platinum nickel germanide Pt5NiGe3 in Amm2 by PET-OMat-S (machine-learned potential) (remark: without LO-TO splitting) => top optical phonon 255 cm-1
Mn-Fe-Co-Ni compound MnFe2Co8Ni in Cmm2, (010)-oriented surface, 5.2 Å thick by HSE12 (remark: doubtful: it includes the strain energy of another functional's geometry) => surface energy 1.29 J/m2
copper molybdenum selenide Cu2MoSe4 in P-42m, ultrathin sheet, 1-layer by DFT (LDA) => ionization energy 5.44 eV
Ag-Al compound Ag5Al7 in Pm, platinum-for-silver substitution (Pt_Ag) (site 4 of 5), 1/10 substitution by DFT (LDA) (remark: doubtful: it includes the strain energy of another functional's geometry) => substitution energy -1.96 eV
scandium manganese nickel oxide Sc2MnNiO6 in P2_1/c, (010)-oriented surface, 10.7 Å thick by HISS (remark: not the ground state) => ionization energy 7.52 eV
Cr2AuSe4 in Fd-3m, P substituting for Se, 6.25% P by DFT-r2SCAN => density of states within about 0.4 eV of the Fermi level 0.358 states/eV per atom, spin polarisation near the Fermi level 33.12 %, net spin moment of the cell 21.26 μB, largest spin moment on one atom 3.009 μB
MgCdSSe in P4/mmm, (110) surface, 13.6 Å film by PET-OMAD-S (machine-learned potential) => surface energy 0.27 J/m2
Ag2SiTe3 in Cmc2_1, (010)-oriented surface, 11.4 Å thick by mTASK => electron affinity 3.51 eV
SnSiGe2 in P-3m1, (10-10)-oriented surface, H-terminated 14.3 Å slab by DFT-r2SCAN => theoretical band gap 0.41 eV
PtCo2Rh3Al6 in Cmmm by GAM => net moment 0.12 μB/atom
Mn-Fe-Ni compound MnFe3Ni in I4mm, (110)-oriented surface, 7.9 Å thick by DFT-PBEsol => net moment 1.85 μB/atom
4Hb-tantalum disulfide by DFT (LDA) => density of states within about 0.4 eV of the Fermi level 0.530 states/eV per atom